Simulation summary

orthorhombic copper germanide
functional: r²SCAN+rVV10
mass density: 8.95 g/cm3
cohesive energy E<sub>c</sub>: 4.11 eV per atom
density of states at the Fermi level: 0.259 per eV per atom

Th<sub>2</sub>Co<sub>2</sub>Tl (Cmmm)
functional: r²SCAN
mass density: 12.07 g/cm3
ΔE vs. competing phases: -12 meV per atom
cohesive energy E<sub>c</sub>: 4.89 eV per atom
density of states at the Fermi level: 0.68 per eV per atom

Ba6ZrS8 (Fm-3m)
functional: r²SCAN
mass density: 3.91 g/cm3
ΔE vs. competing phases: 33 meV per atom
cohesive energy E<sub>c</sub>: 5.07 eV per atom

lithium azide (C2/m)
functional: r²SCAN+rVV10
mass density: 1.95 g/cm3
ΔE vs. competing phases: 51 meV per atom
cohesive energy E<sub>c</sub>: 4.22 eV per atom
experimental value: density = 1.83 g/cm³ (298 K)

CuHg<sub>2</sub>Te<sub>3</sub> (Imm2)
functional: r²SCAN+rVV10
mass density: 7.65 g/cm3
ΔE vs. competing phases: 22 meV per atom
cohesive energy E<sub>c</sub>: 2.30 eV per atom
density of states at the Fermi level: 0.44 per eV per atom

orthorhombic nickel germanide (Pnma)
functional: r²SCAN
mass density: 8.20 g/cm3
ΔE vs. competing phases: -38 meV per atom
cohesive energy E<sub>c</sub>: 4.53 eV per atom
density of states at the Fermi level: 0.29 per eV per atom

InAl3Sb4 (P-43m)
functional: r²SCAN+rVV10
mass density: 4.66 g/cm3
ΔE vs. competing phases: 6 meV per atom
cohesive energy E<sub>c</sub>: 3.36 eV per atom

Ti6Ga2H (P-3m1)
functional: r²SCAN
mass density: 5.45 g/cm3
ΔE vs. competing phases: 16 meV per atom
cohesive energy E<sub>c</sub>: 4.41 eV per atom
density of states at the Fermi level: 0.54 per eV per atom